Simulation summary

amorphous SiO₂ bearing 4.1 silicon-bound CH₃ groups per square nanometer, Zr atom (bonded to 4 Cl, and to 2 O of the surface) of intact adsorbed ZrCl4, adsorption density 0.69 nm⁻²
functional: PBEsol ΔSCF on r2SCAN+rVV10 geometries
remark: its lab check passed, but had no case like this; one small patch, and a learned potential made the glass; its calibration, in a metal, may not carry over; at best metastable, as a reacted form is lower; less sure for a transition metal in a compound
Zr 3d5/2 XPS binding energy referred to the vacuum level of the surface before adsorption and calibrated to a single measured peak: 186.94 eV

beta-Si3N4 (P63/m), vacancy of N next to interstitial H, charge -3, Cs symmetry, local vibrational mode: the 2nd highest of 2, a bend or wag of H across its bond to Si, in a phonon gap
functional: HSE06 at r2SCAN's lattice
remark: its lab check passed, but had no case like this
ω_harm: 796 cm-1

gas-phase dissociative electron attachment e⁻ + GaMe2(NEt2) → GaMe2 + NEt2⁻
functional: PBE0-D3(BJ)//ωB97X-D3(BJ)
remark: not checked against measurements
0 K thermochemical limit for the reaction: 2.64 eV

AlN(0001) fully covered by NH₂ and NH₃ in a 3:1 ratio, one per top Al site, HfCl4 adsorbed, 1.00 nm² periodic slab model
functional: r2SCAN+rVV10
remark: the polar slab has an unscreened field
d(Hf_ads–N_surf), shortest: 2.24 Å
d(Cl_ads–H_surf), shortest: 2.11 Å
max. Δd/d0 of the molecule's Hf-Cl bonds on adsorption: 10 %
net Bader charge on the adsorbed molecule: -0.23 e

dissociation of GeOBr₂ into GeBr₂ and O in the gas phase
functional: CCSD(T)//ωB97X-D3(BJ)
remark: not checked against measurements
ΔE_diss(0 K): 3.51 eV

slab model of the orthorhombic Pca21 Hf₀.₅Zr₀.₅O₂ (001) surface (free-standing, 6 cation layers), P along c, Hf and Zr ordered on alternate planes, F⁻ adsorption on the positive side and F-for-O substitution on the negative side, 1 of each per 26 Å²
functional: LDA on r2SCAN+rVV10 geometries
remark: not checked against measurements; rough, as the bare film leaves this phase
total-energy change from the pristine slab per charge pair introduced at the surfaces, with HF as reactant and H₂O as product (negative = exothermic): -2.423 eV

a-Al₂O₃ with OH coverage of 7.2 nm⁻², Co atom (bonded to 7 C) of intact adsorbed CoCp(CO)2, adsorption density 0.90 nm⁻²
functional: r2SCAN ΔSCF on r2SCAN+rVV10 geometries
remark: not checked against measurements; one small patch, and a learned potential made the glass; the surface is metastable, as it has a lower form; less sure for a transition metal in a compound
core-level Co 2p3/2 binding-energy shift (relative to Co bonded to 7 C in gaseous CoCp(CO)2): 0.14 eV
initial-state part of the Co 2p3/2 shift (relative to Co bonded to 7 C in gaseous CoCp(CO)2): 0.96 eV
final-state (screening) part of the Co 2p3/2 shift (relative to Co bonded to 7 C in gaseous CoCp(CO)2): -0.82 eV

gas-phase reaction CH2CCHC(CH2)OH → CH2CCHCCH + H2O
functional: CCSD(T)//PBE0-D3(BJ)
remark: not checked against measurements
298 K enthalpy of reaction: 123.5 kJ mol⁻¹

clean (110) surface of molybdenum, surface Mo atom (bonded to 10 Mo, and to Cl of the adsorbate; level with the adsorbate-free surface's top heavy atom; one of 7 alike) beside reacted Si(nPr)Cl3 (split into C3H7Si (on Mo) and 3 × Cl (on Mo)), adsorption density 0.89 nm⁻²
functional: RPBE ΔSCF on r2SCAN+rVV10 geometries
remark: its lab check passed, but had no case like this; other products may be lower
Mo 3d5/2 core-level binding energy relative to EF (calibrated against one experimental peak): 227.71 eV
ΔBE(Mo 3d5/2) vs. the substrate peak: -0.18 eV

epitaxial Ti strained to the in-plane lattice of Au(100)
functional: RPBE
remark: the same calculation in r2SCAN+rVV10 missed its lab check on wetting
layer 1 addition energy per atom, relative to the equilibrium bulk metal (negative: wets): 0.30 eV
formation energy per atom of monolayer 2 relative to the unstrained bulk metal: -0.51 eV
formation energy per atom of monolayer 3 relative to the unstrained bulk metal: 0.12 eV
formation energy of the first monolayer per unit area, from the bulk metal and the bare substrate: 0.55 J m-2
adsorption energy per atom of the first monolayer, free-atom reference (positive = exothermic): 4.51 eV
burial energy per atom of the first monolayer, below the substrate's top layer: -1.34 eV

gas-phase reaction Rh(iPr-amd)(cod) + NH3 → Rh(NH2)(cod) + HiPr-amd, cod: 1,5-cyclooctadiene, iPr-amd: N,N'-diisopropylacetamidinato
functional: PBE0-D3(BJ)
remark: not checked against measurements; the saddle lies below the separated products; the barrier from the reactants' complex may be much higher
one-step enthalpic barrier at 298 K, measured from the isolated reactants: 0.6 kJ mol⁻¹
ΔS‡ (298 K, 1 bar), one step, relative to separated reactants: -168 J/(mol K)

Ir(211) with adsorbed CH₂CHCH
functional: rev-vdW-DF2
shortest C–Ir bond length between adsorbate and surface: 2.01 Å
C-H bond length of the adsorbed species: 1.10 Å
maximum C–C bond distance in the adsorbate: 1.49 Å

3-layer WS₂ slab with the stacking sequence AbA BcB CbC, stacking listed bottom to top, anions in uppercase
functional: r2SCAN+rVV10
remark: not checked against measurements
CBM weight on layer 2 from the bottom: 0.00 %
CBM weight on layer 3 from the bottom: 0.00 %

polar dissociation of an isolated Mo(CO)₅(PH₃) molecule to Mo(CO)₅⁻ and PH₃⁺ by electron impact
functional: PBE0-D3(BJ)//ωB97X-D3(BJ)
remark: not checked against measurements
0 K thermochemical limit for the reaction: 9.20 eV

CH3C(CH3)O adsorbed on Rh(111)
functional: optB88-vdW//rev-vdW-DF2
remark: the same calculation in rev-vdW-DF2 missed its lab check on binding energies
harmonic Gibbs free energy of adsorption at 10 Pa and 200 °C: 0.46 eV
harmonic Gibbs free energy of adsorption at 10 Pa and 300 °C: 0.75 eV
harmonic Gibbs free energy of adsorption at 10 Pa and 400 °C: 1.03 eV

diamond-cubic Ge (Fd-3m, cubic), substitutional P impurity, defects of charge +1, ignoring scattering from mobile carriers
functional: HSE06 (partly with r2SCAN force constants) + T-matrix and Boltzmann transport
remark: the same calculation in r2SCAN missed its lab check on dopants that give free carriers
defect concentration nd that lowers κL by 10% at 300 K: 7.6e+19 cm⁻³